* hexagonal Ru (ruthenium) in P6₃/mmc, Mn_Ru-C_i pair, cell with 96 lattice sites, defect–defect distance 4.50 Å, 1 bridging host atom, C 6-fold coordinated to Ru: DFT-r2SCAN (remark: the functionals find different magnetic states) local magnetic moment on Mn 3.17 μB, local magnetic moment on C 0.01 μB